DFT results

Within RS-DDH, CClLaN2 (P2_1/m) is found to have a calculated bandgap energy of 5.13 eV.
Within HISS, a (110)-oriented surface of cesium indium chromium iodide (Cs2InCrI6) (Fm-3m) (8.3 Å film) (remark: not the ground state; doubtful: the k-mesh, or the interpolation on it, may be too coarse) is found to have a calculated bandgap energy of 1.88 eV.